First-principles data

(110)-oriented rutile TiO2 with a bare surface, top Ti atom (originally bonded to 5 O) carrying 3 OCH3 (the surface has 3 H on its O atoms), 1.15 nm² cell; r2SCAN+rVV10 (remark: a state may be metastable; sensitive to the slab's thickness); Bader partial charge on the titanium atom: 2.33 e; Q_Bader(ligands, total): -1.65 e; Δz of the Ti atom (positive outward): 2.18 Å; minimum Ti-surface bond length: 1.97 Å; Nb(Ti–surface), remaining: 3